Relaxed structures from a DFT study of the reaction NH2* + MeOH → OMe* + NH3 (surface group's replacement) on amorphous Si2N2O with 1.7 NH2, 3.4 OH and 3.4 NH per nm²

They can include metastable forms, forms that only their symmetry keeps from distorting, and reference structures, such as a clean host or a free molecule. Many lattices were held, and may come from another functional. Learned potentials proposed many of the starting structures, and made any amorphous part.

A slab (1 C, 28 H, 38 N, 19 O and 35 Si atoms), relaxed in r2SCAN+rVV10 with the first 43 atoms held:
121
Lattice="10.922 0 0 0.0679 10.7905 0 0 0 27.5" pbc="T T F"
H 0.708 9.594 6
H 10.115 7.177 6.79
N 0.896 10.101 6.853
H 7.609 5.787 6.981
H 4.85 7.588 7.139
H 3.106 3.447 7.18
H 0.412 4.178 7.151
H 6.426 8.573 7.28
H 3.903 5.499 7.486
H 7.761 3.693 7.649
O 9.733 1.228 7.785
H 4.053 0.94 7.923
N 7.094 8.241 7.956
Si 10.594 10.637 7.956
N 2.712 3.195 8.079
Si 4.576 6.609 8.206
Si 7.427 6.565 8.23
Si 10.137 7.73 8.165
N 9.49 9.339 8.226
N 7.232 0.273 8.261
Si 1.631 9.395 8.302
H 3.095 9.39 8.338
N 7.762 3.069 8.437
Si 1.142 3.917 8.402
H 6.286 0.528 8.525
Si 8.35 1.501 8.583
N 0.922 7.84 8.628
Si 3.59 1.934 8.909
Si 7.85 9.495 8.861
N 6.018 6.035 9.082
N 8.939 6.819 9.06
N 0.775 10.541 9.269
N 3.588 7.161 9.469
O 0.424 2.97 9.571
N 1.164 5.246 9.554
Si 1.85 6.815 9.665
O 4.874 2.335 9.835
O 2.588 1.441 10.069
Si 8.107 3.356 10.133
N 8.503 1.684 10.305
N 9.365 4.446 10.44
Si 9.002 6.091 10.548
Si 0.161 4.258 10.594
Si 1.459 0.439 10.606
N 7.652 9.656 10.611
Si 6.164 5.468 10.732
N 6.687 3.829 10.956
Si 3.835 7.176 11.187
Si 7.764 0.536 11.251
Si 5.568 2.564 11.289
O 10.341 6.601 11.287
N 2.104 7.253 11.347
O 2.457 10.037 11.268
N 7.523 6.312 11.398
O 4.796 5.89 11.502
N 0.43 1.039 11.878
N 6.263 1.104 11.962
O 4.391 8.379 12.133
Si 1.809 8.781 12.061
N 0.138 9.106 12.052
O 4.595 3.356 12.299
N 0.424 4.014 12.321
Si 7.961 9.215 12.323
Si 10.43 7.642 12.541
N 8.8 10.733 12.53
Si 10.466 10.608 12.666
Si 0.83 2.409 12.865
Si 8.007 6.431 13.042
N 8.835 7.923 12.967
N 2.448 2.22 13.326
N 6.641 9.341 13.423
Si 5.926 0.183 13.453
Si 3.674 3.366 13.599
Si 10.749 5.073 13.699
N 8.987 5.15 13.736
N 0.363 6.742 13.697
N 2.308 8.679 13.713
Si 3.986 8.971 13.656
N 4.314 10.68 13.763
O 3.175 4.816 14.098
O 10.9 2.134 14.263
N 6.917 6.48 14.344
O 10.729 10.448 14.29
Si 3.24 1.12 14.416
O 6.611 1.034 14.68
Si 6.454 8.141 14.741
O 6.708 3.761 14.821
Si 1.374 7.672 14.77
N 4.353 2.42 14.89
N 4.768 8.182 14.932
Si 7.718 5.033 14.956
N 0.602 4.567 15.147
Si 0.325 0.852 15.221
Si 6.009 2.384 15.36
H 4.242 7.419 15.354
N 2.009 0.669 15.518
H 0.341 3.661 15.507
Si 2.242 5.007 15.457
H 10.744 9.044 15.547
N 2.35 6.673 15.774
O 0.508 8.466 15.908
O 7.308 8.662 16.02
H 2.274 10.731 16.198
H 3.335 3.364 16.418
H 9.537 0.737 16.629
O 10.482 0.925 16.645
N 8.288 5.031 16.576
O 2.822 4.14 16.705
H 9.223 5.406 16.71
H 2.191 6.91 16.749
H 7.127 8.134 16.833
H 5.226 5.844 16.906
N 6.354 2.273 17.03
H 8.213 4.127 17.036
H 6.33 1.351 17.444
H 7.326 6.198 17.607
H 5.945 2.945 17.665
C 5.402 6.32 17.882
O 6.709 6.872 17.98
H 4.682 7.131 17.999
H 5.219 5.578 18.669

A slab (1 C, 28 H, 38 N, 19 O and 35 Si atoms), relaxed in r2SCAN+rVV10 with the first 43 atoms held:
121
Lattice="10.922 0 0 0.0679 10.7905 0 0 0 27.5" pbc="T T F"
H 0.708 9.594 6
H 10.115 7.177 6.79
N 0.896 10.101 6.853
H 7.609 5.787 6.981
H 4.85 7.588 7.139
H 3.106 3.447 7.18
H 0.412 4.178 7.151
H 6.426 8.573 7.28
H 3.903 5.499 7.486
H 7.761 3.693 7.649
O 9.733 1.228 7.785
H 4.053 0.94 7.923
N 7.094 8.241 7.956
Si 10.594 10.637 7.956
N 2.712 3.195 8.079
Si 4.576 6.609 8.206
Si 7.427 6.565 8.23
Si 10.137 7.73 8.165
N 9.49 9.339 8.226
N 7.232 0.273 8.261
Si 1.631 9.395 8.302
H 3.095 9.39 8.338
N 7.762 3.069 8.437
Si 1.142 3.917 8.402
H 6.286 0.528 8.525
Si 8.35 1.501 8.583
N 0.922 7.84 8.628
Si 3.59 1.934 8.909
Si 7.85 9.495 8.861
N 6.018 6.035 9.082
N 8.939 6.819 9.06
N 0.775 10.541 9.269
N 3.588 7.161 9.469
O 0.424 2.97 9.571
N 1.164 5.246 9.554
Si 1.85 6.815 9.665
O 4.874 2.335 9.835
O 2.588 1.441 10.069
Si 8.107 3.356 10.133
N 8.503 1.684 10.305
N 9.365 4.446 10.44
Si 9.002 6.091 10.548
Si 0.161 4.258 10.594
Si 1.461 0.438 10.604
N 7.65 9.654 10.606
Si 6.169 5.467 10.735
N 6.687 3.826 10.954
Si 7.761 0.532 11.243
Si 3.836 7.168 11.189
Si 5.571 2.563 11.284
O 10.342 6.594 11.295
N 2.105 7.249 11.349
O 2.454 10.034 11.266
N 7.532 6.297 11.4
O 4.792 5.878 11.495
N 0.428 1.038 11.881
N 6.263 1.103 11.946
N 0.136 9.099 12.042
O 4.392 8.366 12.142
Si 1.808 8.776 12.059
O 4.592 3.335 12.302
N 0.402 4.018 12.33
Si 7.95 9.21 12.319
Si 10.414 7.642 12.545
N 8.795 10.731 12.524
Si 10.458 10.597 12.646
Si 0.814 2.414 12.861
N 8.819 7.918 12.964
Si 7.985 6.408 13.066
N 2.426 2.243 13.332
Si 5.918 0.194 13.434
N 6.623 9.356 13.406
Si 3.67 3.377 13.598
Si 10.752 5.1 13.718
N 0.368 6.762 13.706
N 2.313 8.692 13.711
Si 3.994 8.988 13.655
N 4.301 10.702 13.732
N 8.993 5.203 13.832
O 3.215 4.844 14.086
O 10.89 2.12 14.279
N 6.842 6.462 14.277
O 10.715 10.43 14.274
Si 3.224 1.126 14.402
O 6.59 1.069 14.658
Si 6.457 8.103 14.69
O 6.592 3.822 14.828
Si 1.382 7.692 14.77
N 4.312 2.422 14.903
N 4.785 8.259 14.967
N 0.663 4.563 15.134
Si 7.725 5.008 15.117
Si 0.324 0.811 15.213
Si 5.968 2.413 15.341
H 9.276 2.994 15.337
H 0.535 3.586 15.36
Si 2.291 5.043 15.448
H 4.264 7.501 15.406
N 2.002 0.651 15.508
H 10.74 9.043 15.512
N 2.363 6.704 15.778
O 0.509 8.491 15.904
N 8.885 3.671 15.993
O 7.396 8.57 15.96
H 2.281 10.704 16.174
H 7.894 7.829 16.33
H 3.379 3.397 16.396
H 9.669 4.113 16.47
H 9.568 0.497 16.633
O 10.453 0.877 16.628
H 5.495 5.577 16.562
H 8.319 3.162 16.678
O 2.877 4.179 16.695
O 7.594 5.643 16.669
H 2.202 6.93 16.755
N 6.351 2.26 17.011
C 6.307 5.887 17.232
H 6.262 1.335 17.412
H 6.178 6.949 17.459
H 5.973 2.946 17.653
H 6.219 5.325 18.168

A slab (1 C, 28 H, 38 N, 19 O and 35 Si atoms), relaxed in r2SCAN+rVV10 with the first 43 atoms held:
121
Lattice="10.922 0 0 0.0679 10.7905 0 0 0 27.5" pbc="T T F"
H 0.708 9.594 6
H 10.115 7.177 6.79
N 0.896 10.101 6.853
H 7.609 5.787 6.981
H 4.85 7.588 7.139
H 3.106 3.447 7.18
H 0.412 4.178 7.151
H 6.426 8.573 7.28
H 3.903 5.499 7.486
H 7.761 3.693 7.649
O 9.733 1.228 7.785
H 4.053 0.94 7.923
N 7.094 8.241 7.956
Si 10.594 10.637 7.956
N 2.712 3.195 8.079
Si 4.576 6.609 8.206
Si 7.427 6.565 8.23
Si 10.137 7.73 8.165
N 9.49 9.339 8.226
N 7.232 0.273 8.261
Si 1.631 9.395 8.302
H 3.095 9.39 8.338
N 7.762 3.069 8.437
Si 1.142 3.917 8.402
H 6.286 0.528 8.525
Si 8.35 1.501 8.583
N 0.922 7.84 8.628
Si 3.59 1.934 8.909
Si 7.85 9.495 8.861
N 6.018 6.035 9.082
N 8.939 6.819 9.06
N 0.775 10.541 9.269
N 3.588 7.161 9.469
O 0.424 2.97 9.571
N 1.164 5.246 9.554
Si 1.85 6.815 9.665
O 4.874 2.335 9.835
O 2.588 1.441 10.069
Si 8.107 3.356 10.133
N 8.503 1.684 10.305
N 9.365 4.446 10.44
Si 9.002 6.091 10.548
Si 0.161 4.258 10.594
Si 1.456 0.443 10.609
N 7.657 9.653 10.61
Si 6.163 5.465 10.73
N 6.687 3.828 10.957
Si 3.83 7.173 11.19
Si 7.765 0.535 11.251
Si 5.566 2.564 11.288
O 10.33 6.609 11.294
N 2.1 7.254 11.347
O 2.45 10.035 11.27
N 7.527 6.307 11.393
O 4.794 5.886 11.498
N 0.43 1.047 11.883
N 6.259 1.1 11.949
Si 1.799 8.78 12.063
N 0.128 9.107 12.055
O 4.385 8.366 12.152
O 4.598 3.35 12.307
N 0.406 4.022 12.326
Si 7.958 9.212 12.32
N 8.796 10.73 12.534
Si 10.423 7.643 12.552
Si 10.466 10.615 12.666
Si 0.814 2.423 12.886
Si 8.001 6.42 13.035
N 8.824 7.92 12.99
N 2.437 2.233 13.337
Si 5.91 0.183 13.433
N 6.621 9.339 13.402
Si 3.673 3.37 13.607
Si 10.753 5.064 13.735
N 0.36 6.74 13.696
N 2.297 8.68 13.717
Si 3.969 8.984 13.663
N 4.297 10.691 13.75
N 8.974 5.166 13.812
O 3.192 4.827 14.099
O 10.862 2.127 14.259
N 6.833 6.469 14.26
O 10.734 10.45 14.291
Si 3.23 1.131 14.42
O 6.605 1.028 14.658
Si 6.422 8.116 14.694
Si 1.371 7.662 14.775
N 4.355 2.419 14.896
O 6.722 3.758 14.897
Si 7.659 5.088 14.976
N 4.761 8.241 14.972
N 0.664 4.519 15.114
Si 0.315 0.872 15.224
Si 6.011 2.364 15.373
H 4.234 7.482 15.406
H 10.871 9.166 15.45
N 2 0.678 15.527
Si 2.26 5.01 15.46
N 2.362 6.684 15.777
H 0.168 4.042 15.888
O 0.485 8.48 15.882
H 8.214 8.298 16.012
O 7.277 8.521 16.036
H 2.259 10.719 16.184
H 3.305 3.374 16.484
O 8.127 5.341 16.511
H 9.507 0.739 16.596
O 10.465 0.826 16.65
O 2.873 4.205 16.739
H 2.241 6.93 16.755
N 6.365 2.158 17.032
H 6.165 5.212 17.26
H 6.217 1.235 17.418
H 9.309 3.266 17.405
N 10.267 3.574 17.536
C 7.173 5.535 17.555
H 6.09 2.863 17.701
H 7.128 6.595 17.814
H 10.749 2.861 18.071
H 10.231 4.43 18.077
H 7.488 4.954 18.426

A slab (1 C, 28 H, 38 N, 19 O and 35 Si atoms), relaxed in r2SCAN+rVV10 with the first 43 atoms held:
121
Lattice="10.922 0 0 0.0679 10.7905 0 0 0 27.5" pbc="T T F"
H 0.708 9.594 6
H 10.115 7.177 6.79
N 0.896 10.101 6.853
H 7.609 5.787 6.981
H 4.85 7.588 7.139
H 3.106 3.447 7.18
H 0.412 4.178 7.151
H 6.426 8.573 7.28
H 3.903 5.499 7.486
H 7.761 3.693 7.649
O 9.733 1.228 7.785
H 4.053 0.94 7.923
N 7.094 8.241 7.956
Si 10.594 10.637 7.956
N 2.712 3.195 8.079
Si 4.576 6.609 8.206
Si 7.427 6.565 8.23
Si 10.137 7.73 8.165
N 9.49 9.339 8.226
N 7.232 0.273 8.261
Si 1.631 9.395 8.302
H 3.095 9.39 8.338
N 7.762 3.069 8.437
Si 1.142 3.917 8.402
H 6.286 0.528 8.525
Si 8.35 1.501 8.583
N 0.922 7.84 8.628
Si 3.59 1.934 8.909
Si 7.85 9.495 8.861
N 6.018 6.035 9.082
N 8.939 6.819 9.06
N 0.775 10.541 9.269
N 3.588 7.161 9.469
O 0.424 2.97 9.571
N 1.164 5.246 9.554
Si 1.85 6.815 9.665
O 4.874 2.335 9.835
O 2.588 1.441 10.069
Si 8.107 3.356 10.133
N 8.503 1.684 10.305
N 9.365 4.446 10.44
Si 9.002 6.091 10.548
Si 0.161 4.258 10.594
Si 1.456 0.443 10.608
N 7.656 9.653 10.61
Si 6.163 5.465 10.731
N 6.687 3.828 10.957
Si 3.83 7.173 11.19
Si 7.765 0.535 11.251
Si 5.566 2.564 11.287
O 10.33 6.61 11.293
N 2.1 7.254 11.347
O 2.449 10.035 11.269
N 7.528 6.305 11.396
O 4.795 5.887 11.497
N 0.429 1.047 11.881
N 6.258 1.1 11.949
Si 1.799 8.78 12.062
N 0.128 9.107 12.055
O 4.384 8.365 12.153
O 4.595 3.349 12.303
N 0.407 4.025 12.326
Si 7.957 9.212 12.32
N 8.796 10.729 12.534
Si 10.423 7.643 12.552
Si 10.465 10.615 12.665
Si 0.812 2.424 12.882
Si 8.004 6.419 13.038
N 8.824 7.921 12.991
N 2.434 2.235 13.333
Si 5.907 0.183 13.433
N 6.62 9.339 13.401
Si 3.672 3.37 13.603
Si 10.758 5.063 13.739
N 0.359 6.741 13.698
N 2.296 8.682 13.716
Si 3.968 8.984 13.663
N 4.293 10.692 13.748
N 8.976 5.165 13.82
O 3.201 4.833 14.091
O 10.855 2.131 14.253
N 6.834 6.468 14.262
O 10.734 10.452 14.29
Si 3.225 1.133 14.418
O 6.6 1.023 14.662
Si 6.423 8.116 14.694
Si 1.369 7.666 14.774
N 4.35 2.419 14.891
O 6.714 3.751 14.876
Si 7.651 5.077 14.971
N 4.763 8.243 14.972
N 0.681 4.516 15.11
Si 0.31 0.878 15.219
Si 6.003 2.362 15.371
H 4.234 7.488 15.41
H 10.866 9.167 15.449
N 1.994 0.685 15.527
Si 2.274 5.018 15.455
N 2.365 6.692 15.776
H 0.203 4.064 15.912
O 0.483 8.483 15.881
H 8.206 8.251 16.031
O 7.281 8.524 16.033
H 2.252 10.728 16.188
H 3.303 3.38 16.494
O 8.094 5.31 16.52
H 9.486 0.774 16.571
O 10.445 0.842 16.64
O 2.901 4.229 16.737
H 2.238 6.933 16.754
N 6.347 2.164 17.03
H 6.111 5.185 17.219
H 6.238 1.236 17.416
H 9.429 3.771 17.508
C 7.104 5.536 17.528
N 10.43 3.63 17.607
H 6.068 2.862 17.703
H 7.039 6.605 17.742
H 10.597 2.679 17.914
H 10.763 4.27 18.319
H 7.402 4.998 18.432

A slab (1 C, 28 H, 38 N, 19 O and 35 Si atoms), relaxed in r2SCAN+rVV10 with the first 43 atoms held:
121
Lattice="10.922 0 0 0.0679 10.7905 0 0 0 27.5" pbc="T T F"
H 0.708 9.594 6
H 10.115 7.177 6.79
N 0.896 10.101 6.853
H 7.609 5.787 6.981
H 4.85 7.588 7.139
H 3.106 3.447 7.18
H 0.412 4.178 7.151
H 6.426 8.573 7.28
H 3.903 5.499 7.486
H 7.761 3.693 7.649
O 9.733 1.228 7.785
H 4.053 0.94 7.923
N 7.094 8.241 7.956
Si 10.594 10.637 7.956
N 2.712 3.195 8.079
Si 4.576 6.609 8.206
Si 7.427 6.565 8.23
Si 10.137 7.73 8.165
N 9.49 9.339 8.226
N 7.232 0.273 8.261
Si 1.631 9.395 8.302
H 3.095 9.39 8.338
N 7.762 3.069 8.437
Si 1.142 3.917 8.402
H 6.286 0.528 8.525
Si 8.35 1.501 8.583
N 0.922 7.84 8.628
Si 3.59 1.934 8.909
Si 7.85 9.495 8.861
N 6.018 6.035 9.082
N 8.939 6.819 9.06
N 0.775 10.541 9.269
N 3.588 7.161 9.469
O 0.424 2.97 9.571
N 1.164 5.246 9.554
Si 1.85 6.815 9.665
O 4.874 2.335 9.835
O 2.588 1.441 10.069
Si 8.107 3.356 10.133
N 8.503 1.684 10.305
N 9.365 4.446 10.44
Si 9.002 6.091 10.548
Si 0.161 4.258 10.594
Si 1.457 0.441 10.608
N 7.655 9.658 10.61
Si 6.161 5.463 10.727
N 6.686 3.827 10.955
Si 3.831 7.17 11.188
Si 7.768 0.538 11.254
Si 5.566 2.565 11.291
O 10.334 6.6 11.297
N 2.101 7.251 11.347
O 2.45 10.032 11.267
N 7.522 6.308 11.385
O 4.792 5.882 11.496
N 0.43 1.042 11.884
N 6.265 1.106 11.96
O 4.389 8.366 12.142
Si 1.799 8.777 12.061
N 0.129 9.103 12.05
O 4.605 3.35 12.319
N 0.41 4.017 12.328
Si 7.959 9.215 12.317
N 8.8 10.73 12.534
Si 10.42 7.643 12.551
Si 10.469 10.608 12.675
Si 0.822 2.413 12.878
Si 7.997 6.423 13.025
N 8.82 7.919 12.972
N 2.444 2.231 13.332
Si 5.913 0.183 13.44
N 6.626 9.339 13.405
Si 3.676 3.364 13.616
Si 10.743 5.078 13.714
N 0.356 6.747 13.706
N 2.301 8.676 13.713
Si 3.974 8.979 13.654
N 4.3 10.686 13.735
N 8.978 5.171 13.775
O 3.192 4.817 14.12
O 10.895 2.134 14.277
N 6.833 6.445 14.257
O 10.746 10.441 14.289
Si 3.23 1.116 14.412
O 6.585 1.004 14.695
Si 6.434 8.096 14.68
O 6.81 3.68 14.827
Si 1.368 7.677 14.778
N 4.35 2.41 14.906
Si 7.672 5.05 14.946
N 4.768 8.222 14.952
Si 0.31 0.849 15.242
N 0.608 4.569 15.152
Si 5.997 2.37 15.385
H 4.239 7.472 15.396
N 2.009 0.643 15.501
H 0.352 3.657 15.501
Si 2.243 5.012 15.468
H 10.768 9.08 15.555
N 2.35 6.681 15.778
O 0.507 8.473 15.917
O 7.398 8.429 15.965
H 7.535 9.364 16.154
H 2.277 10.71 16.185
H 3.397 3.431 16.474
O 10.446 0.854 16.633
N 8.166 5.208 16.587
O 2.787 4.144 16.729
H 8.651 6.081 16.779
H 2.203 6.92 16.754
H 9.972 1.667 16.952
N 6.162 2.403 17.078
H 9.042 3.795 17.193
H 7.396 5.118 17.245
H 7.096 2.392 17.477
H 5.544 1.834 17.639
O 9.355 2.982 17.672
H 0.244 3.888 18.206
C 10.304 3.388 18.661
H 10.65 2.488 19.171
H 9.839 4.055 19.394

A slab (1 C, 28 H, 38 N, 19 O and 35 Si atoms), relaxed in r2SCAN+rVV10 with the first 43 atoms held:
121
Lattice="10.922 0 0 0.0679 10.7905 0 0 0 27.5" pbc="T T F"
H 0.708 9.594 6
H 10.115 7.177 6.79
N 0.896 10.101 6.853
H 7.609 5.787 6.981
H 4.85 7.588 7.139
H 3.106 3.447 7.18
H 0.412 4.178 7.151
H 6.426 8.573 7.28
H 3.903 5.499 7.486
H 7.761 3.693 7.649
O 9.733 1.228 7.785
H 4.053 0.94 7.923
N 7.094 8.241 7.956
Si 10.594 10.637 7.956
N 2.712 3.195 8.079
Si 4.576 6.609 8.206
Si 7.427 6.565 8.23
Si 10.137 7.73 8.165
N 9.49 9.339 8.226
N 7.232 0.273 8.261
Si 1.631 9.395 8.302
H 3.095 9.39 8.338
N 7.762 3.069 8.437
Si 1.142 3.917 8.402
H 6.286 0.528 8.525
Si 8.35 1.501 8.583
N 0.922 7.84 8.628
Si 3.59 1.934 8.909
Si 7.85 9.495 8.861
N 6.018 6.035 9.082
N 8.939 6.819 9.06
N 0.775 10.541 9.269
N 3.588 7.161 9.469
O 0.424 2.97 9.571
N 1.164 5.246 9.554
Si 1.85 6.815 9.665
O 4.874 2.335 9.835
O 2.588 1.441 10.069
Si 8.107 3.356 10.133
N 8.503 1.684 10.305
N 9.365 4.446 10.44
Si 9.002 6.091 10.548
Si 0.161 4.258 10.594
Si 1.454 0.442 10.609
N 7.657 9.655 10.616
Si 6.161 5.466 10.728
N 6.688 3.828 10.954
Si 3.834 7.179 11.187
Si 7.773 0.533 11.255
Si 5.572 2.563 11.286
O 10.337 6.609 11.288
N 2.103 7.258 11.347
O 2.447 10.037 11.272
N 7.521 6.308 11.387
O 4.794 5.89 11.498
N 0.427 1.041 11.886
N 6.271 1.106 11.96
O 4.396 8.379 12.135
Si 1.8 8.782 12.066
N 0.13 9.109 12.079
O 4.608 3.367 12.298
N 0.417 4.02 12.322
Si 7.964 9.211 12.332
N 8.802 10.729 12.54
Si 10.42 7.64 12.552
Si 10.469 10.616 12.696
Si 0.824 2.417 12.868
Si 7.994 6.407 13.03
N 8.821 7.907 12.974
N 2.45 2.234 13.306
Si 5.934 0.186 13.448
N 6.644 9.342 13.438
Si 3.666 3.385 13.582
Si 10.74 5.072 13.708
N 0.36 6.74 13.702
N 2.31 8.68 13.714
Si 3.985 8.981 13.652
N 4.321 10.691 13.742
N 8.975 5.146 13.751
O 3.165 4.831 14.087
O 10.905 2.155 14.27
N 6.869 6.452 14.297
O 10.738 10.478 14.319
Si 3.244 1.128 14.387
O 6.611 1.049 14.676
Si 6.442 8.104 14.72
Si 1.371 7.676 14.772
N 4.356 2.442 14.869
N 4.768 8.213 14.943
Si 7.735 5.092 15.02
O 6.795 3.752 15.05
N 0.605 4.575 15.152
Si 0.337 0.89 15.253
Si 5.989 2.373 15.378
H 4.234 7.468 15.39
N 2.035 0.657 15.483
Si 2.241 5.017 15.455
H 10.788 9.11 15.529
H 0.32 3.697 15.557
N 2.351 6.682 15.778
O 0.495 8.472 15.9
O 7.323 8.525 16.032
H 2.305 10.719 16.161
H 3.322 3.358 16.383
N 8.321 5.396 16.588
H 9.199 5.905 16.607
H 7.648 7.779 16.552
O 10.584 0.97 16.695
O 2.83 4.139 16.693
H 2.2 6.919 16.754
H 9.825 1.56 16.933
N 6.166 2.103 17.085
H 8.417 4.585 17.196
H 5.939 1.154 17.366
H 7.831 2.345 17.496
O 8.778 2.567 17.73
H 5.655 2.745 17.684
C 8.987 2.215 19.099
H 8.818 1.145 19.263
H 10.024 2.445 19.344
H 8.329 2.793 19.757

A slab (1 C, 28 H, 38 N, 19 O and 35 Si atoms), relaxed in r2SCAN+rVV10 with the first 43 atoms held:
121
Lattice="10.922 0 0 0.0679 10.7905 0 0 0 27.5" pbc="T T F"
H 0.708 9.594 6
H 10.115 7.177 6.79
N 0.896 10.101 6.853
H 7.609 5.787 6.981
H 4.85 7.588 7.139
H 3.106 3.447 7.18
H 0.412 4.178 7.151
H 6.426 8.573 7.28
H 3.903 5.499 7.486
H 7.761 3.693 7.649
O 9.733 1.228 7.785
H 4.053 0.94 7.923
N 7.094 8.241 7.956
Si 10.594 10.637 7.956
N 2.712 3.195 8.079
Si 4.576 6.609 8.206
Si 7.427 6.565 8.23
Si 10.137 7.73 8.165
N 9.49 9.339 8.226
N 7.232 0.273 8.261
Si 1.631 9.395 8.302
H 3.095 9.39 8.338
N 7.762 3.069 8.437
Si 1.142 3.917 8.402
H 6.286 0.528 8.525
Si 8.35 1.501 8.583
N 0.922 7.84 8.628
Si 3.59 1.934 8.909
Si 7.85 9.495 8.861
N 6.018 6.035 9.082
N 8.939 6.819 9.06
N 0.775 10.541 9.269
N 3.588 7.161 9.469
O 0.424 2.97 9.571
N 1.164 5.246 9.554
Si 1.85 6.815 9.665
O 4.874 2.335 9.835
O 2.588 1.441 10.069
Si 8.107 3.356 10.133
N 8.503 1.684 10.305
N 9.365 4.446 10.44
Si 9.002 6.091 10.548
Si 0.161 4.258 10.594
Si 1.456 0.441 10.609
N 7.656 9.657 10.61
Si 6.161 5.464 10.728
N 6.686 3.827 10.955
Si 3.831 7.171 11.188
Si 7.768 0.537 11.255
Si 5.567 2.564 11.29
O 10.333 6.602 11.298
N 2.1 7.252 11.347
O 2.45 10.033 11.269
N 7.523 6.307 11.386
O 4.792 5.882 11.496
N 0.431 1.042 11.886
N 6.264 1.104 11.959
O 4.388 8.366 12.144
Si 1.799 8.778 12.062
N 0.129 9.105 12.055
O 4.607 3.349 12.32
N 0.412 4.02 12.327
Si 7.96 9.215 12.318
N 8.799 10.73 12.536
Si 10.421 7.643 12.552
Si 10.468 10.61 12.678
Si 0.821 2.416 12.879
Si 8 6.423 13.026
N 8.821 7.919 12.974
N 2.443 2.232 13.332
Si 5.91 0.179 13.437
N 6.625 9.335 13.404
Si 3.675 3.365 13.613
Si 10.745 5.077 13.716
N 0.359 6.746 13.705
N 2.3 8.678 13.715
Si 3.973 8.979 13.655
N 4.297 10.686 13.739
N 8.98 5.173 13.781
O 3.193 4.82 14.114
O 10.888 2.14 14.271
N 6.832 6.442 14.255
O 10.742 10.443 14.295
Si 3.226 1.118 14.414
O 6.585 0.995 14.694
Si 6.432 8.092 14.679
O 6.811 3.668 14.791
Si 1.37 7.675 14.779
N 4.349 2.412 14.907
Si 7.663 5.042 14.94
N 4.768 8.221 14.952
N 0.618 4.57 15.146
Si 0.299 0.86 15.24
Si 6 2.368 15.367
H 4.237 7.47 15.394
N 2 0.658 15.506
Si 2.25 5.013 15.466
H 0.306 3.717 15.586
H 10.774 9.081 15.556
N 2.357 6.682 15.777
O 0.511 8.472 15.919
O 7.397 8.419 15.966
H 7.541 9.353 16.154
H 2.262 10.716 16.183
H 3.399 3.425 16.457
O 10.398 0.864 16.614
N 8.113 5.18 16.595
O 2.806 4.148 16.725
H 8.468 6.101 16.841
H 2.218 6.923 16.753
H 10.162 1.738 17.013
N 6.188 2.416 17.063
H 9.253 3.94 17.169
H 7.352 4.943 17.227
H 7.126 2.319 17.436
H 5.547 1.885 17.635
O 9.823 3.239 17.58
H 0.208 4.789 18.065
C 10.727 3.863 18.489
H 0.637 3.178 18.662
H 10.236 4.083 19.444

A slab (1 C, 28 H, 38 N, 19 O and 35 Si atoms), relaxed in r2SCAN+rVV10 with the first 43 atoms held:
121
Lattice="10.922 0 0 0.0679 10.7905 0 0 0 27.5" pbc="T T F"
H 0.708 9.594 6
H 10.115 7.177 6.79
N 0.896 10.101 6.853
H 7.608 5.787 6.981
H 4.85 7.588 7.139
H 3.106 3.447 7.18
H 0.412 4.178 7.15
H 6.426 8.573 7.28
H 3.903 5.499 7.486
H 7.761 3.693 7.649
O 9.733 1.228 7.785
H 4.053 0.94 7.923
N 7.094 8.241 7.956
Si 10.594 10.637 7.956
N 2.712 3.195 8.079
Si 4.576 6.609 8.206
Si 7.427 6.565 8.23
Si 10.137 7.73 8.165
N 9.49 9.339 8.226
N 7.232 0.273 8.261
Si 1.631 9.395 8.302
H 3.095 9.39 8.338
N 7.762 3.068 8.436
Si 1.142 3.917 8.402
H 6.286 0.528 8.525
Si 8.35 1.5 8.583
N 0.922 7.84 8.628
Si 3.59 1.934 8.909
Si 7.85 9.495 8.861
N 6.018 6.035 9.082
N 8.939 6.819 9.06
N 0.775 10.541 9.269
N 3.588 7.161 9.469
O 0.424 2.97 9.571
N 1.164 5.246 9.554
Si 1.85 6.815 9.665
O 4.874 2.335 9.835
O 2.588 1.441 10.069
Si 8.107 3.356 10.133
N 8.503 1.684 10.304
N 9.365 4.446 10.44
Si 9.002 6.091 10.548
Si 0.161 4.258 10.594
Si 1.454 0.442 10.609
N 7.657 9.656 10.615
Si 6.161 5.466 10.727
N 6.688 3.829 10.953
Si 3.834 7.179 11.187
Si 7.774 0.534 11.255
Si 5.572 2.564 11.286
O 10.337 6.609 11.289
N 2.102 7.257 11.347
O 2.447 10.036 11.272
N 7.52 6.309 11.385
O 4.795 5.891 11.498
N 0.428 1.042 11.887
N 6.271 1.106 11.96
O 4.396 8.378 12.136
Si 1.8 8.781 12.066
N 0.13 9.109 12.078
O 4.61 3.368 12.301
N 0.416 4.02 12.322
Si 7.964 9.212 12.331
N 8.802 10.73 12.54
Si 10.419 7.64 12.552
Si 10.47 10.615 12.696
Si 0.825 2.417 12.869
Si 7.993 6.407 13.028
N 8.82 7.907 12.974
N 2.451 2.235 13.307
Si 5.934 0.186 13.447
N 6.643 9.342 13.436
Si 3.668 3.385 13.585
N 8.973 5.146 13.749
Si 10.738 5.072 13.708
N 0.359 6.74 13.702
N 2.308 8.679 13.715
Si 3.983 8.982 13.652
N 4.321 10.691 13.742
O 3.166 4.831 14.092
O 10.906 2.154 14.271
N 6.865 6.453 14.292
O 10.739 10.477 14.318
Si 3.246 1.129 14.388
O 6.612 1.049 14.675
Si 6.44 8.105 14.717
Si 1.37 7.676 14.773
N 4.358 2.443 14.87
N 4.766 8.212 14.943
Si 7.732 5.097 15.019
O 6.798 3.752 15.054
N 0.602 4.575 15.152
Si 0.339 0.888 15.252
Si 5.991 2.373 15.379
H 4.233 7.466 15.387
N 2.037 0.657 15.484
Si 2.238 5.016 15.457
H 10.787 9.11 15.528
H 0.314 3.698 15.559
N 2.349 6.681 15.78
O 0.493 8.471 15.9
O 7.325 8.527 16.025
H 2.309 10.721 16.164
H 3.311 3.357 16.395
N 8.313 5.413 16.587
H 9.18 5.944 16.601
H 7.629 7.786 16.564
O 10.586 0.966 16.695
O 2.821 4.14 16.699
H 2.198 6.92 16.755
H 9.824 1.559 16.92
N 6.171 2.1 17.087
H 8.444 4.589 17.172
H 5.95 1.149 17.365
H 7.835 2.363 17.474
O 8.788 2.612 17.655
H 5.658 2.738 17.687
C 9.052 2.435 19.046
H 10.091 2.715 19.223
H 8.915 1.391 19.349
H 8.403 3.077 19.653
